{"formula": "Al₂Ga₂GeO₈", "sg": "C2/m", "xc": "HSE06 hybrid DFT", "calculated smallest valence-to-conduction band separation at the same k-point [eV]": 5.14, "calculated electronic band gap Eg with SOC included [eV]": 5.13}
{"formula": "LaMg₄Ni₂", "sg": "P4₂/mnm", "xc": "r2SCAN meta-GGA", "ρλ along the worst axis [×10⁻¹⁶ Ω m²]": 24.0}
{"formula": "Cs₂VOF₄·H₂O", "sg": "C2/c", "xc": "r2SCAN+U", "EFG tensor eigenvalue Vzz for V [×10²¹ V/m²]": 5.32, "V quadrupolar asymmetry parameter ηQ": 0.50, "magnitude of e²qQ/h at the V site [MHz]": 6.69, "highest V NQR frequency [MHz]": 1.39, "EFG tensor eigenvalue Vzz for H [×10²¹ V/m²]": 3.45, "H quadrupolar asymmetry parameter ηQ": 0.14}
{"formula": "Br₆Cl₂CoGa₂", "sg": "C2/m", "xc": "r2SCAN+U+rVV10 shifted to the HSE06 gap", "direct absorption onset at α = 1 μm⁻¹ [eV]": 3.88, "calculated energy difference ΔE (absorption onset minus band gap) [eV]": 0.13, "direct absorption onset at α = 10 μm⁻¹ [eV]": 5.16, "direct contribution to the absorption coefficient at 589 nm [per μm]": 0.00, "ideal solar cell efficiency for a 0.5 μm thick absorber with direct absorption only [%]": 0.1}
{"formula": "O₁₄S₂Sm₂Te₂Zn", "sg": "P1̄", "xc": "r2SCAN shifted to the HSE06 gap", "long-wavelength refractive index": 1.80, "electronic dielectric constant": 3.26, "real refractive index (589 nm)": 1.83, "long-wavelength refractive-index anisotropy": 0.080, "double refraction for 589 nm light": 0.089, "Vd": 45}
{"formula": "La3Ag2Sn4", "sg": "C2/m", "xc": "r2SCAN meta-GGA", "average QTAIM charge of La [e]": 1.48, "average QTAIM charge of Ag [e]": -0.62, "average QTAIM charge of Sn [e]": -0.80}
{"formula": "La₄O₄P₃", "sg": "Amm2", "xc": "r2SCAN meta-GGA", "C11 [GPa]": 131, "C12 [GPa]": 38.2, "C13 [GPa]": 38.5, "C22 [GPa]": 157, "C23 [GPa]": 52.5, "C33 [GPa]": 109}
{"formula": "MgRh2Al", "sg": "P4/mmm", "xc": "r2SCAN meta-GGA", "bulk modulus B [GPa]": 163}
{"formula": "Se₄Sr₂U", "sg": "Pbam", "xc": "r2SCAN+rVV10", "effective hole mass along the crystallographic c axis [mₑ]": 0.93, "a-axis hole effective mass [mₑ]": 9.1}
{"formula": "CaGa₄Ir₂Ni", "sg": "R3̄m", "xc": "r2SCAN meta-GGA", "ρλ along the worst axis [×10⁻¹⁶ Ω m²]": 34.5}
{"formula": "Ca2IrPtSn4", "sg": "Amm2", "xc": "r2SCAN meta-GGA", "ρλ along the worst axis [×10⁻¹⁶ Ω m²]": 24.5}
{"formula": "GaMn₂Pd₄Sb", "sg": "R3̄m", "xc": "r2SCAN meta-GGA", "nearest-neighbour bond length d(Pd–Ga) [angstrom]": 2.59, "nearest-neighbour bond length d(Mn–Pd) [angstrom]": 2.63, "nearest-neighbour bond length d(Pd–Sb) [angstrom]": 2.78}
{"formula": "Rb4Ag3Cl10", "sg": "I4/mmm", "xc": "r2SCAN+rVV10", "bulk modulus B [GPa]": 33}
{"formula": "C₁₈H₁₆N₂O", "sg": "P1̄", "xc": "r2SCAN+rVV10", "electron density-of-states effective mass [mₑ]": 3.4, "conduction-band effective DOS at 300 K [per cm³]": 1.6e+20, "splitting between the lowest and second-lowest conduction bands [eV]": 0.22, "hole effective mass [mₑ]": 7.1, "density of states effective mass of holes [mₑ]": 5.3, "Nv at 300 K [per cm³]": 3e+20}
{"formula": "C₁₀H₁₃BiI₂O₂", "sg": "C2/c", "xc": "r2SCAN+rVV10 shifted to the HSE06 gap", "long-wavelength refractive index": 1.95, "electronic dielectric constant": 3.81, "real refractive index (589 nm)": 2.04, "long-wavelength refractive-index anisotropy": 0.218, "double refraction for 589 nm light": 0.298, "Vd": 14}
{"formula": "C₄H₅N₃S", "sg": "P2₁/c", "xc": "r2SCAN+rVV10", "CBM effective mass [mₑ]": 12.00}
{"formula": "BaS₃Ti", "sg": "Cc", "xc": "r2SCAN meta-GGA", "C11 [GPa]": 72.3, "C12 [GPa]": 29.7, "C13 [GPa]": 15.4, "C22 [GPa]": 77.5, "C23 [GPa]": 16.4, "C33 [GPa]": 117}
{"formula": "AgAu₅In₂", "sg": "Pbam", "xc": "r2SCAN meta-GGA", "EFG tensor eigenvalue Vzz for Ag [×10²¹ V/m²]": -3.70, "Ag quadrupolar asymmetry parameter ηQ": 0.70}
{"formula": "TaTi₂Zn₆", "sg": "P6/mmm", "xc": "r2SCAN meta-GGA", "net magnetic moment μ [μB per atom]": 0.00}
{"formula": "Bi₂In₃Sr", "sg": "C2/m", "xc": "r2SCAN+rVV10", "EFG tensor eigenvalue Vzz for Sr [×10²¹ V/m²]": 0.93, "Sr quadrupolar asymmetry parameter ηQ": 0.96, "magnitude of e²qQ/h at the Sr site [MHz]": 6.89, "highest Sr NQR frequency [MHz]": 1.06}
{"formula": "Ga₂Ir₃Mg", "sg": "P4/mmm", "xc": "r2SCAN meta-GGA", "average QTAIM charge of Mg [e]": 1.63, "average QTAIM charge of Ir [e]": -1.13, "average QTAIM charge of Ga [e]": 0.89}
{"formula": "AgNb2Te4", "sg": "Pm", "xc": "r2SCAN+rVV10", "unscreened free-carrier plasma energy ħω_p [eV]": 1.91, "minimum unscreened plasma energy over polarizations [eV]": 1.21, "ħω of the lowest plasmon [eV]": 17.56, "αs (opaque sample) [%]": 60, "T_vis of a 10 nm film [%]": 40, "width of the hyperbolic frequency range [eV]": 0.00}
{"formula": "Nb₆PtTa₅", "sg": "Immm", "xc": "r2SCAN meta-GGA", "nearest-neighbour bond length d(Ta–Nb) [angstrom]": 2.81, "nearest-neighbour bond length d(Nb–Pt) [angstrom]": 2.83}
{"formula": "LuO₂Rb", "sg": "R3̄m", "xc": "r2SCAN with spin–orbit coupling", "valence-band spin splitting Δv [meV]": 0.00, "valence-band linear Rashba/Dresselhaus spin-splitting coefficient [eV Å]": 0.00, "spin-splitting energy ΔE (CB) [meV]": 0.00, "conduction-band spin-splitting coefficient α [eV Å]": 0.00}